First-principles data

1. dhcp Co, (10-10) surface, slab thickness = 8.6 Å: DFT (PBE) nearest-neighbor distance averaged over all atoms 2.435 angstrom, film thickness (nucleus to nucleus) 7.727 angstrom, shortest interatomic distance 2.421 angstrom